r2SCAN on r2SCAN+rVV10 geometries predicts that one H2 molecule in a-SiCN:H with 39 at.% H (modeled as Si36N22C28H54) (at the migration bottleneck of one glass model, centred 1.96 Å from the nearest atom before gas insertion, tightest contact 1.84 Å from guest H to host H) (remark: not checked against measurements; the glass is a bond-switching model) has a barrier to permeation (highest point of the easiest path through the glass, relative to the free gas) of 0.22 eV and a barrier to diffusion (highest point of the easiest path through the glass, relative to the lowest site) of 0.26 eV. r2SCAN on r2SCAN+rVV10 geometries gives one NH3 molecule in amorphous SiOCN with 11% H (modelled as Si40O40N18C10H14) (at one cell's bottleneck, in a ring of 8 Si, 2 C, 1 N and 5 O atoms, centred 2.22 Å from the nearest atom of the undisturbed glass, closest contact H to N 1.91 Å) (remark: not checked against measurements; the glass is a bond-switching model) a barrier to permeation (highest point of the easiest path through the glass, relative to the free gas) of 0.66 eV and a barrier to diffusion (highest point of the easiest path through the glass, relative to the lowest site) of 1.29 eV. rev-vdW-DF2 on r2SCAN+rVV10 geometries gives one triplet O2 molecule in amorphous SiBCN with 8% H (modelled as Si28B24N54C8H10) (at one cell's bottleneck, centred 0.59 Å from the nearest atom of the undisturbed glass, closest contact O to Si 1.92 Å) (remark: not checked against measurements; the glass is a bond-switching model; bonds of the glass change; the search can miss sites where the gas takes an electron or reacts; for the intact gas, which may also react with the glass; the gas reacts beyond the saddle; counted from a lower form of the glass; the gas is partly an ion, which semilocal DFT favours; some of the gas's spin passes to the glass; another electronic state may be lower) a barrier to permeation (highest point of the easiest path through the glass, relative to the free gas) of 2.09 eV and a barrier to diffusion (highest point of the easiest path through the glass, relative to the lowest site) of 2.34 eV. r2SCAN on r2SCAN+rVV10 geometries gives one triplet O2 molecule in densified amorphous SiO2 network (bottleneck of the migration path in one cell (ring of 8 Si, 8 O), centred 1.65 Å from the nearest unperturbed host atom, with a shortest contact of 2.43 Å between O and O) (remark: not checked against measurements; the glass is a bond-switching model; the search can miss sites where the gas takes an electron or reacts) a barrier to permeation (highest point of the easiest path through the glass, relative to the free gas) of 1.54 eV and a barrier to diffusion (highest point of the easiest path through the glass, relative to the lowest site) of 1.53 eV. r2SCAN on r2SCAN+rVV10 geometries predicts that one HCl molecule in amorphous silicon oxyfluoride (SiOF) whose F atomic fraction is 7% (represented by Si36F8O68) (at the bottleneck of one simulation cell, within a ring of 7 Si and 7 O, centered 2.02 Å from the nearest atom of the unperturbed glass, shortest contact H···O 1.80 Å) (remark: not checked against measurements; the glass is a bond-switching model) has a barrier to permeation (highest point of the easiest path through the glass, relative to the free gas) of 1.09 eV and a barrier to diffusion (highest point of the easiest path through the glass, relative to the lowest site) of 1.32 eV. rev-vdW-DF2 on r2SCAN+rVV10 geometries gives one triplet O2 molecule in hydrogenated amorphous carbon (a-C:H) with 36% H (modelled as C96H54) (at one cell's bottleneck, in a ring of 23 C atoms, centred 1.54 Å from the nearest atom of the undisturbed glass, closest contact O to H 2.02 Å) (remark: not checked against measurements; the glass is a bond-switching model; the search can miss sites where the gas takes an electron or reacts; the top is approximate, as no saddle converged) a barrier to permeation (highest point of the easiest path through the glass, relative to the free gas) of 1.27 eV and a barrier to diffusion (highest point of the easiest path through the glass, relative to the lowest site) of 1.34 eV. rev-vdW-DF2 on r2SCAN+rVV10 geometries gives one NO molecule in organosilicate glass (SiCOH) with two methyl groups to three Si (modelled as Si27C18O45H54) (remark: not checked against measurements; the glass is a bond-switching model; the search can miss sites where the gas takes an electron or reacts; in some cells one of the path's saddles is unconfirmed, so the barrier may be too low, or the top is approximate, as no saddle converged, or what the saddle joins is unconfirmed) a barrier to permeation (highest point of the easiest path through the glass, relative to the free gas, median over 5 cells) of 0.16 eV. r2SCAN on r2SCAN+rVV10 geometries gives one CO2 molecule in a-SiCN:H with 21 at.% H (modeled as Si46N32C26H28) (remark: not checked against measurements; the glass is a bond-switching model; for the intact gas, which may also react with the glass; may be too low, as a cell with no path isn't counted; in some cells the gas reacts beyond the saddle) a barrier to permeation (highest point of the easiest path through the glass, relative to the free gas, median over 2 cells) of 1.62 eV and a barrier to diffusion (highest point of the easiest path through the glass, relative to the lowest site, median over 2 cells) of 1.24 eV. r2SCAN on r2SCAN+rVV10 geometries gives one NH3 molecule in hydrogenated amorphous silicon carbide (a-SiC:H, 42 at.% H, Si40C44H60 cell) (at the migration bottleneck of one glass model, centred 1.63 Å from the nearest atom before gas insertion, tightest contact 1.65 Å from guest H to host H) (remark: not checked against measurements; the glass is a bond-switching model; a lower path may be missing) a barrier to permeation (highest point of the easiest path through the glass, relative to the free gas) of 1.05 eV and a barrier to diffusion (highest point of the easiest path through the glass, relative to the lowest site) of 1.18 eV. PBE0-D3(BJ) on r2SCAN+rVV10 geometries gives one CO molecule in phosphosilicate glass with one P to eight Si (modelled as Si32P4O74) (at one cell's bottleneck, in a ring of 9 Si, 1 P and 10 O atoms, centred 2.22 Å from the nearest atom of the undisturbed glass, closest contact C to O 2.46 Å) (remark: not checked against measurements; the glass is a bond-switching model) a barrier to permeation (highest point of the easiest path through the glass, relative to the free gas) of 0.96 eV and a barrier to diffusion (highest point of the easiest path through the glass, relative to the lowest site) of 1.33 eV. r2SCAN on r2SCAN+rVV10 geometries predicts that one Ne atom in amorphous phase of Si4O5N2 (bottleneck geometry for a single cell: centre to nearest atom of the empty glass 2.2 Å, ring composition 7 Si, 3 N and 4 O, shortest guest–glass separation Ne···O 2.40 Å) (remark: not checked against measurements; a learned potential made the glass) has a barrier to permeation (highest point of the easiest path through the glass, relative to the free gas) of 0.41 eV and a barrier to diffusion (highest point of the easiest path through the glass, relative to the lowest site) of 0.46 eV. rev-vdW-DF2 on r2SCAN+rVV10 geometries gives one H2O molecule in BPSG with an atomic ratio B:P:Si = 3:2:14 (modeled as Si28B6P4O75) (one cell's bottleneck, 8 Si/2 B/1 P/11 O ring, center 2.04 Å from nearest pristine-glass atom, min. contact 1.58 Å (H–O)) (remark: not checked against measurements; the glass is a bond-switching model; a lower path may be missing) a barrier to permeation (highest point of the easiest path through the glass, relative to the free gas) of 0.32 eV and a barrier to diffusion (highest point of the easiest path through the glass, relative to the lowest site) of 0.87 eV. PBE0-D3(BJ) on r2SCAN+rVV10 geometries predicts that one N2 molecule in Si36O75H6 model of amorphous SiO2 with a 1:6 OH-to-Si ratio (at the bottleneck of one simulation cell, centered 2.33 Å from the nearest atom of the unperturbed glass, shortest guest–host contact N···O 2.66 Å) (remark: not checked against measurements; the glass is a bond-switching model) has a barrier to permeation (highest point of the easiest path through the glass, relative to the free gas) of 0.36 eV and a barrier to diffusion (highest point of the easiest path through the glass, relative to the lowest site) of 0.67 eV. PBE0-D3(BJ) on r2SCAN+rVV10 geometries predicts that one Xe atom in silicon oxycarbide (amorphous, 9 at% C, 0 at% H, model formula Si42C10O64) (bottleneck geometry for a single cell: centre to nearest atom of the empty glass 2.75 Å, ring composition 12 Si, 1 C and 11 O, shortest guest–glass separation Xe···O 2.95 Å) (remark: not checked against measurements; the glass is a bond-switching model; the top is approximate, as no saddle converged) has a barrier to permeation (highest point of the easiest path through the glass, relative to the free gas) of 0.23 eV and a barrier to diffusion (highest point of the easiest path through the glass, relative to the lowest site) of 0.67 eV. r2SCAN on r2SCAN+rVV10 geometries predicts that one CH4 molecule in amorphous Si:H at 10 at.% H concentration (cell composition H12Si108) (at the bottleneck of one cell, 16-membered Si ring, centered 1.46 Å from the nearest atom of the unperturbed glass, shortest contact H–H 1.82 Å) (remark: not checked against measurements; a learned potential made the glass) has a barrier to permeation (highest point of the easiest path through the glass, relative to the free gas) of 2.43 eV and a barrier to diffusion (highest point of the easiest path through the glass, relative to the lowest site) of 1.92 eV. PBE0-D3(BJ) on r2SCAN+rVV10 geometries gives one H2 molecule in amorphous phase of ZrO2 (at the bottleneck of one simulation cell, within a ring of 4 Zr and 4 O, centered 0.8 Å from the nearest atom of the unperturbed glass, shortest contact H···O 1.92 Å) (remark: not checked against measurements; a learned potential made the glass; bonds of the glass change; for the intact gas, which may also react with the glass) a barrier to permeation (highest point of the easiest path through the glass, relative to the free gas) of 1.98 eV and a barrier to diffusion (highest point of the easiest path through the glass, relative to the lowest site) of 1.99 eV. PBE0-D3(BJ) on r2SCAN+rVV10 geometries predicts that one He atom in amorphous phase of Al2SiO5 (remark: not checked against measurements; a learned potential made the glass) has a barrier to permeation (highest point of the easiest path through the glass, relative to the free gas, median over 5 cells) of 0.92 eV. r2SCAN on r2SCAN+rVV10 geometries predicts that one N2 molecule in organosilicate glass (SiCOH) with one methyl group to three Si (modelled as Si30C10O55H30) (at one cell's bottleneck, centred 1.83 Å from the nearest atom of the undisturbed glass, closest contact N to H 2.46 Å) (remark: not checked against measurements; the glass is a bond-switching model) has a barrier to permeation (highest point of the easiest path through the glass, relative to the free gas) of 0.58 eV and a barrier to diffusion (highest point of the easiest path through the glass, relative to the lowest site) of 0.63 eV. r2SCAN+rVV10 gives one N2 molecule in hydrogenated amorphous silicon nitride (SiN:H) with 20% H (modelled as Si44N62H26) (remark: not checked against measurements; the glass is a bond-switching model; for the intact gas, which may also react with the glass) a barrier to permeation (highest point of the easiest path through the glass, relative to the free gas, median over 5 cells) of 2.88 eV, a barrier to permeation with zero-point energy (highest point of the easiest path through the glass, relative to the free gas, median over 5 cells) of 2.95 eV, a barrier to diffusion (highest point of the easiest path through the glass, relative to the lowest site, median over 5 cells) of 2.45 eV and a barrier to diffusion with zero-point energy (highest point of the easiest path through the glass, relative to the lowest site, median over 5 cells) of 2.46 eV. r2SCAN on r2SCAN+rVV10 geometries predicts that one H2 molecule in borosilicate glass with four B to 15 Si (modelled as Si30B8O72) (remark: not checked against measurements; the glass is a bond-switching model; in some cells one of the path's saddles is unconfirmed, so the barrier may be too low) has a barrier to permeation (highest point of the easiest path through the glass, relative to the free gas, median over 5 cells) of 0.43 eV and a barrier to diffusion (highest point of the easiest path through the glass, relative to the lowest site, median over 5 cells) of 0.48 eV. rev-vdW-DF2 on r2SCAN+rVV10 geometries gives one N2 molecule in amorphous phase of Ta2O5 (at the bottleneck of one simulation cell, centered 2.17 Å from the nearest atom of the unperturbed glass, shortest guest–host contact N···O 2.43 Å) (remark: not checked against measurements; a learned potential made the glass; what the saddle joins is unconfirmed; the top is approximate, as no saddle converged) a barrier to permeation (highest point of the easiest path through the glass, relative to the free gas) of 2.59 eV and a barrier to diffusion (highest point of the easiest path through the glass, relative to the lowest site) of 2.21 eV. rev-vdW-DF2 on r2SCAN+rVV10 geometries gives one CH4 molecule in organosilicate glass (SiCOH) with CH2 as a quarter of its bridges (modelled as Si32C16O48H32) (remark: not checked against measurements; the glass is a bond-switching model; in some cells one of the path's saddles is unconfirmed, so the barrier may be too low) a barrier to permeation (highest point of the easiest path through the glass, relative to the free gas, median over 5 cells) of 0.99 eV and a barrier to diffusion (highest point of the easiest path through the glass, relative to the lowest site, median over 5 cells) of 1.26 eV. r2SCAN on r2SCAN+rVV10 geometries predicts that one He atom in amorphous phase of HfO2 (bottleneck of one cell, ring atoms: 4 Hf and 4 O, center to nearest atom of unperturbed glass: 1.2 Å, shortest contact: 2.06 Å for He–Hf) (remark: not checked against measurements; a learned potential made the glass; bonds of the glass change) has a barrier to permeation (highest point of the easiest path through the glass, relative to the free gas) of 2.01 eV and a barrier to diffusion (highest point of the easiest path through the glass, relative to the lowest site) of 1.76 eV.